First-principles data

Crystal  Space group  Theory  Result
LaRbSe$_4$Si  #11  r²SCAN+rVV10  hole mass (along b) 0.24 m_e; hole mass (at 4° from a) 3.6 m_e; hole mass (at 4° from the normal to the ab plane) 13 m_e
AsO$_3$Sr  #8  r²SCAN  hole mass (along c) 1.1 m_e